Sr3SSe2 (Immm, orthorhombic) by PET-OMat-S (machine-learned potential) -> lowest optical phonon at the zone centre (negative if imaginary) 85.93 cm⁻¹, mean lattice thermal conductivity at 300 K 6.149 W/(m K), mean lattice thermal conductivity at 300 K with a single isotope of each element 6.252 W/(m K)
LaCoAl5 intermetallic (P4/mmm, tetragonal), at 6 GPa by r²SCAN -> lowest optical phonon at the zone centre (negative if imaginary) 154.6 cm⁻¹
LaMgNi2Ga2 intermetallic (P-3m1, trigonal), at 9 GPa by HSE -> lowest optical phonon at the zone centre (negative if imaginary) 107.4 cm⁻¹
zirconium sulfide (ZrS2) (Pca21, orthorhombic) by GGA-PBEsol -> lowest optical phonon at the zone centre (negative if imaginary) 86.09 cm⁻¹
gold bismuth sulfide (Au3BiS4) (I-42m, tetragonal) by PET-OMAD-S (machine-learned potential) -> lowest optical phonon at the zone centre (negative if imaginary) 14.00 cm⁻¹
ZrPt2SSe5 (P3m1), +2.25% uniaxial strain along [0001] by rVV10 -> lowest optical phonon at the zone centre (negative if imaginary) 22.15 cm⁻¹
GeBi4Te7 (P-3m1, trigonal) by optB88-vdW -> lowest optical phonon at the zone centre (negative if imaginary) -28.59 cm⁻¹
In2AlPSb2 (I-4m2) by PET-OMAD-S (machine-learned potential) -> lowest optical phonon at the zone centre (negative if imaginary) 48.90 cm⁻¹
ordered YHg0.75Zn0.25 (P4/mmm, tetragonal), at 8 GPa by GGA-PBEsol -> lowest optical phonon at the zone centre (negative if imaginary) 48.89 cm⁻¹
Y2CN2O2 (P-3m1, trigonal), +3% biaxial strain in the (0001) plane by r²SCAN -> lowest optical phonon at the zone centre (negative if imaginary) 121.5 cm⁻¹, mean lattice thermal conductivity at 300 K 5.795 W/(m K), lattice thermal conductivity across the c axis at 300 K 6.443 W/(m K), lattice thermal conductivity along the c axis at 300 K 4.498 W/(m K), mean lattice thermal conductivity at 300 K with a single isotope of each element 5.795 W/(m K)
Ga3AlN3As (P3m1) by r²SCAN -> lowest optical phonon at the zone centre (negative if imaginary) 64.18 cm⁻¹
alpha-BeI2 (Ibam, orthorhombic) by rev-vdW-DF2 -> lowest optical phonon at the zone centre (negative if imaginary) 45.84 cm⁻¹, mean lattice thermal conductivity at 300 K 1.541 W/(m K), mean lattice thermal conductivity at 300 K with a single isotope of each element 1.541 W/(m K)